According to r²SCAN, GaSc5N6 in P-6m2 (-1.5% uniaxial strain along [0001]) has a mean transverse normal strain of 0.422 %.
According to PBE, Al₂O₆PbZr in R32, rhombohedral has a harmonic average of the effective mass of holes over crystal directions of 1.259 mₑ.
According to vdW-DF-cx, GePdPtSi in Pm, monoclinic has a N(E) within ~0.2 eV of E_F of 0.244 states/eV per atom.
According to PBE, YGaTl in P-62m has a volume of 24.3 Å³ per atom.
According to rev-vdW-DF2, AuNaSe in Cmme, orthorhombic has an effective mass of electrons of 0.53 mₑ.
According to PBE, a two-dimensional crystal of S₂W (in-plane ε_xx = ε_yy = -1.5%) has a wavenumber of the lowest-lying optical phonon at the Brillouin zone centre (negative if imaginary) of 293.5 cm^-1.
According to MACE-MPA-0 (machine-learned potential), CdGeO₄Zn in Imma, orthorhombic has a wavenumber of the lowest-lying optical phonon at the Brillouin zone centre (negative if imaginary) of 88.29 cm^-1.
In the lab, unstrained ClNa (cubic, Fm-3m) shows a zone-centre TO phonon of 164 cm⁻¹. At the PBE level, ClNa (in the unit cell of NaBr) (remark: doubtful; without LO-TO splitting) shows a highest Γ-point phonon frequency of 100 cm^-1.
According to HSE06@PBE, a two-dimensional crystal of PbSe (in-plane ε_xx = ε_yy = +2.4%) has an electron affinity of 3.16 eV.
At the MACE-MPA-0 (machine-learned potential) level, Ge₂NiZr in Pmn2₁, orthorhombic (+1% (010) biaxial strain) shows a volume of 16.5 Å³ per atom.
According to HSEsol, MoSTe in R3m, rhombohedral (+2.4% (0001) biaxial strain) has a computed min. direct gap of 1.726 eV.
At the rVV10 level, AsB₂N in Imm2, orthorhombic (in the unit cell of B₂NP) shows a N(E) within ~0.4 eV of E_F of 0.052 states/eV per atom.
At the LDA level, In2SbAs in P4mm shows a mean carrier speed at the Fermi energy of 5.739 10⁵ m/s.
According to AM05, Mg3ZnO4 in Pm-3m has an enthalpy of formation of -2.43 eV per atom.
According to r²SCAN+rVV10, Ag₅NiSn₂ in Pmm2, orthorhombic (remark: doubtful: it includes the strain energy of another functional's geometry) has an enthalpy of formation of 0.07 eV per atom.
According to PBE, CrHfN₃Ti in I4mm, tetragonal ([110], [001] shear strain component = +6.75%) has a N(E) within ~0.2 eV of E_F of 0.347 states/eV per atom, a spin polarization near the Fermi level of -10.66 %, a maximum site-projected spin moment of 2.081 μB, an elastic strain energy of 18.28 meV/atom and a stress in shear of 8.555 GPa.